Calculations on the (10-10) surface of Sc2InN3 in P-3m1 (5.6 Å film) with DFT-PBEsol yield a surface energy of 2.82 J/m².